Simulation summary

## amorphous InGaZnO4 (cooled at 270 K/ps), O atom (bonded to 1 In, 1 Ga and 1 Zn; to 1 In, 1 Ga and 2 Zn without the defect; 3.78 Å from the defect) at interstitial H (charge -1; as a hydroxyl; nearest metals Ga at 2.5 Å, Ga at 2.6 Å, Zn at 2.6 Å, Ga at 2.8 Å and Zn at 2.9 Å)
r²SCAN results
remark: such values missed their lab check; a learned potential made the glass; it may ionize in a larger cell; metals trap two of the electrons, and in HSE06 such forms are almost never as stable as charge +1
¹⁷O NMR quadrupolar coupling parameter C_Q: 3.54 MHz
asymmetry ηQ of the quadrupole coupling tensor: 0.51

## amorphous In-Ga-Zn oxide (In:Ga:Zn = 1:1:2), O atom (bonded to 2 Ga and 2 Zn; 3.64 Å from the defect) at an O vacancy holding one H (charge -1; as H on metal; the missing O was bonded to 1 In and 2 Zn; nearest metals Zn at 1.6 Å, Zn at 1.9 Å, In at 2.0 Å, Zn at 3.0 Å and Zn at 3.1 Å)
HSE06 on r2SCAN geometries results
remark: such values missed their lab check; a learned potential made the glass; it may ionize in a larger cell; metals trap two of the electrons, and in HSE06 such forms are almost never as stable as charge +1
¹⁷O NMR quadrupolar coupling parameter C_Q: 5.15 MHz